crystal & space group & theory & calculated E$_{gap}$ [eV] \\
\hline
ordered Mg$_{0.5}$Zn$_{0.5}$BeSe$_{2}$ & I-42m & r2SCANh & 3.79 \\
O5 Tl4 W1 & I-4 & hybrid DFT (HSE06) & 2.67 \\
Hf3 Li2 O7 & P6$_{3}$ & hybrid DFT (HSE06) & 6.35 \\
cristobalite-type BPO4 & I-4 & hybrid DFT (HSE06) & 9.53 \\
Al1 H4 K1 & Pnma & DFT (r2SCAN) & 5.55 \\
Be1 H1 Ni2 & I-4m2 & DFT-PBE & 0.00 \\
Fe1 Li1 Ni1 O4 & C2/m & DFT (r2SCAN) & 0.24 \\
Br4 H4 N1 P1 & P-1 & r2SCAN+D4 & 2.89 \\